DFT results

## Cs2Ag3HfF12 in C2
r²SCAN results
gain of the lowest order found, collinear or not, over the try's own: 0.0 meV per magnetic atom
gain of a non-collinear order with the crystal held: 0.0 meV per magnetic atom
gain of a non-collinear order over the lowest collinear one: 0.0 meV per magnetic atom
gain of a non-coplanar order over the lowest flat or collinear one: 0.0 meV per magnetic atom
lead of the lowest order, collinear or not, over parallel spins: 59 meV per magnetic atom
magnetisation with spins free to turn: 0.00 T

## Mn2(CN2)S2 in C2/m
r2SCAN+rVV10 results
gain of the lowest order found, collinear or not, over the try's own: 0.0 meV per magnetic atom
gain of a non-collinear order with the crystal held: 0.0 meV per magnetic atom
gain of a non-collinear order over the lowest collinear one: 0.0 meV per magnetic atom
gain of a non-coplanar order over the lowest flat or collinear one: 0.0 meV per magnetic atom
lead of the lowest order, collinear or not, over parallel spins: 85 meV per magnetic atom
magnetisation with spins free to turn: 0.00 T

## hexagonal yttrium manganite in P6₃cm
r²SCAN results
gain of the lowest order found, collinear or not, over the try's own: 5.5 meV per magnetic atom
gain of a non-collinear order with the crystal held: 5.5 meV per magnetic atom
angle between the nearest spins that lie on no one line: 120 °
gain of a non-collinear order over the lowest collinear one: 5.5 meV per magnetic atom
gain of a non-coplanar order over the lowest flat or collinear one: 0.0 meV per magnetic atom
lead of the lowest order, collinear or not, over parallel spins: 45 meV per magnetic atom

## TiV2O4 in Imma
r2SCAN+U results
gain of the lowest order found, collinear or not, over the try's own: 0.0 meV per magnetic atom
gain of a non-collinear order with the crystal held: 3.4 meV per magnetic atom
gain of a non-collinear order over the lowest collinear one: 0.0 meV per magnetic atom
gain of a non-coplanar order over the lowest flat or collinear one: 0.0 meV per magnetic atom
lead of the lowest order, collinear or not, over parallel spins: 179 meV per magnetic atom
magnetisation with spins free to turn: 0.00 T